Simulation summary

Rb2SiAs2 [Ibam, No. 72] by r²SCAN => total magnetic moment per atom 0.00 μ_B/atom
titanium monosulfide [P-6m2, No. 187] by r2SCAN+rVV10 => total magnetic moment per atom 0.00 μ_B/atom